Computed values

- clean Pd(111) surface, surface Pd atom (bonded to 9 Pd, and to Si of the adsorbate; level with the adsorbate-free surface's top heavy atom) beside the adsorbed product of the step SiH4 → SiH3* + H*, coverage 0.95 per nm²: r²SCAN+rVV10 (remark: the product may have lower forms) Pd-Pd bond length (min) 2.69 Å, largest bonded Pd–Pd distance 2.90 Å, bond length between surface Pd and adsorbate Si 2.26 Å